Computed values

With a mean-field microkinetic model on RPBE//rev-vdW-DF2 (worse than guessing on published processes), we obtain for the three-step Ni(acac)2/Al(CH₃)₂Cl/H₂ thermal ALD process for Ni₂Al₃ on Al-terminated Ni₂Al₃(101̄1) (doses: 10 Pa for 2 s then 100 Pa for 10 s then 100 Pa for 10 s, with 5 s purges, acac: acetylacetonate) (remark: this model missed its lab check; the precursor already loosens a ligand as it lands; the model has no sink for the precursor's carbon, so any that stays limits growth; saturation is unsure, as dense layers rebuild the surface; no growth of Ni2Al3, with solid Al2O3 favoured; that may be false, as this functional puts deposition too far uphill) a net Al growth per cycle (100 °C) of -0.0075 atoms/nm², a net Ni growth per cycle (100 °C) of 0.00 atoms/nm², a net Al growth per cycle (200 °C) of 0.00 atoms/nm² and a net Ni growth per cycle (200 °C) of 0.00 atoms/nm².

With a mean-field microkinetic model on rev-vdW-DF2 (worse than guessing on published processes), we obtain for thermal ALD of NiAl on Al-terminated NiAl(100) from Ni(iPr-amd)2, then Al(CH3CH(CH2)CH3)3 (doses: 10 Pa for 2 s then 100 Pa for 10 s, with 5 s purges, iPr-amd: N,N'-diisopropylacetamidinate) (remark: this model missed its lab check; the model has no sink for the precursor's carbon, so any that stays limits growth; the cycles deposit an excess of the co-reactant's metal, with solid AlN favoured; the co-reactant alone keeps depositing its own metal; not yet steady) a net Al growth per cycle (200 °C) of 660 atoms/nm² and a net Ni growth per cycle (200 °C) of 0.013 atoms/nm².

Calculations on thermal ALD of CuAl2 on Al/Cu-terminated θ-CuAl2(101) from Cu(hfac)2, then AlI3, then H2 (doses: 10 Pa for 2 s then 100 Pa for 10 s then 100 Pa for 10 s, with 5 s purges, hfac: hexafluoroacetylacetonate) with a mean-field microkinetic model on optB88-vdW//rev-vdW-DF2 (worse than guessing on published processes) (remark: this model missed its lab check; the precursor already loosens a ligand as it lands; the model has no sink for the precursor's carbon, so any that stays limits growth; saturation is unsure, as dense layers rebuild the surface; no growth of CuAl2, with solid AlF3 favoured; that may be false, as this functional puts deposition too far uphill) yield a net Al growth per cycle (100 °C) of 0.00 atoms/nm² and a net Cu growth per cycle (100 °C) of 0.00 atoms/nm².